Relaxed structures from a DFT study of the aqueous cleavage of the Hf-O bond of Hf(OH)3-OZr(OH)3 (a cluster model of doped or mixed HfO2) by HCl; 3 further explicit waters, its parts already together

They can include metastable forms and fragments. Learned potentials proposed many of the starting structures.

An intermediate (1 Cl, 13 H, 1 Hf, 10 O and 1 Zr atoms, singlet), relaxed in B3LYP-D4 in a continuum of water:
26
pbc="F F F"
O 0.674 -0.429 -2.701
Zr 1.565 -0.858 -0.618
O 1.882 1.169 -0.716
O 2.358 -2.48 -1.503
O -0.233 -1.098 0.094
Hf -1.403 -0.061 1.338
O 0.354 -0.398 2.764
O -0.196 1.831 0.768
O -2.502 -1.575 2.043
Cl -2.157 1.491 3.231
O -2.696 0.652 -0.072
O 2.409 -0.991 1.256
O -1.512 1.04 -2.477
H -0.155 0.141 -2.65
H 1.951 1.64 -1.559
H 0.442 -1.207 -3.233
H 0.544 0.222 3.484
H 0.623 1.704 0.198
H -2.425 -2.503 1.786
H 2.736 -2.553 -2.391
H -3.569 0.249 -0.183
H -1.314 1.987 -2.527
H 3.313 -0.75 1.503
H 0.033 2.468 1.462
H 1.228 -0.603 2.295
H -1.951 0.912 -1.591

An intermediate (1 Cl, 13 H, 1 Hf, 10 O and 1 Zr atoms, singlet), relaxed in B3LYP-D4 in a continuum of water:
26
pbc="F F F"
O 1.027 -0.278 -2.992
Zr 0.932 -0.038 -0.983
O 0.678 2.001 -0.815
O 1.553 -2.299 -1.06
O -0.963 -0.387 -0.611
Hf -2.346 0.043 0.77
O -0.647 -0.348 2.246
O -1.466 2.15 0.632
O -3.092 -1.791 1.123
Cl -3.351 1.095 2.912
O -3.87 0.594 -0.422
O 1.59 -0.338 0.97
O 3.258 0.375 -1.257
H 1.434 -2.835 -0.26
H 1.404 2.635 -0.73
H 1.686 -0.735 -3.532
H -0.605 0.139 3.083
H -0.598 2.217 0.111
H -2.736 -2.468 1.713
H 1.234 -2.84 -1.801
H -3.906 1.379 -0.985
H 3.701 0.133 -2.086
H 2.311 -0.912 1.261
H -1.394 2.721 1.412
H 0.29 -0.363 1.844
H 3.875 0.151 -0.543
